1. LiSrAlSb2 (space group P3m1): r²SCAN with the gap of HSE06, with independent particles 365 nm k value of the film 2.28, Re(ñ) of the film at 365 nm 3.89
2. Li2La3Ga2Ge3O5 (space group R-3m): r²SCAN, with independent particles 365 nm k value of the film 1.79, Re(ñ) of the film at 365 nm 2.88
3. La4Al3O10 (lanthanum aluminum oxide) (space group I4/mmm): r²SCAN, with independent particles 365 nm k value of the film 0.19, Re(ñ) of the film at 365 nm 2.03
4. Re2C (rhenium carbide) (space group P6_3/mmc): r²SCAN, with independent particles 365 nm k value of the film 2.46, Re(ñ) of the film at 365 nm 4.24